First-principles data

compound, space group, system, method, remark, result, measured
FeCoB2, Pmn21, -0.5% biaxial strain in the (010) plane, revPBE, -, density of states within about 0.2 eV of the Fermi energy 0.573 states/eV per atom; spin polarization around the Fermi energy -64.71 %; largest on-site spin moment 1.298 μB; strain-induced change in total energy 0.474 meV/atom; average in-plane stress (tensile positive) -2.062 GPa, -
In2GeSnO7, Cm, -, DFT-PBE, -, enthalpy of formation -1.46 eV per atom, -
PdSb, P63/mmc, started as wurtzite, DFT-PBE, doubtful: it includes the strain energy of another functional's geometry, total energy with respect to the P63/mmc structure 270.7 meV/atom, -
Ba2ZrSi2O8, P4bm, +1.5% biaxial strain in the (001) plane, DFT-PBE, -, hole effective mass (harmonic mean over directions) 3.076 m_e; strain-induced change in total energy 4.145 meV/atom; average in-plane stress (tensile positive) 2.863 GPa, -
In3Ga3Se5Te, Cm, -, PBE+D3(BJ), -, volume per atom 27.8 Å³ per atom, -
La2ScAlO6, P21/c, -, DFT-PBEsol, doubtful, hole effective mass (harmonic mean over directions) 1.398 m_e, -
Si3C2Ge, Cm, -, DFT (r2SCAN), -, volume per atom 13.2 Å³ per atom, -
α-Sn, Fd-3m, -, DFT-PBE, -, density of states within about 0.2 eV of the Fermi energy 0.080 states/eV per atom; Hill shear modulus 20.68 GPa; Hill-averaged Young's modulus 52.07 GPa; elastic tensor component C11 55.59 GPa; elastic tensor component C12 26.27 GPa; elastic tensor component C44 26.03 GPa, "C11 = 69 GPa (cubic, single crystal), C12 = 29.3 GPa (gray tin, 300 K), C44 = 36.2 GPa (semiconducting form); Sn (I41/amd): shear modulus = 18.4 GPa (cast); Sn (β, I41/amd): Young's modulus = 50 GPa (298 K)"
LiInIr4O8, F-43m, -, DFT-PBE, -, lattice constant a 8.885 Å; calculated density 9.646 g/cc; average distance from each atom to its closest neighbor 2.092 Å, -
Tl3Ga3Se5Te, Cm, -, PET-OMAD-S+D3(BJ) (machine-learned potential), -, enthalpy of formation -0.28 eV per atom, -
Ca4AsBiO, I4mm, -, MACE-MPA-0 (machine-learned potential), -, enthalpy of formation -1.66 eV per atom, -
Ca2TiSnO6, Fm-3m, -, DFT-PBE, doubtful, conduction-band effective mass 2.16 m_e, -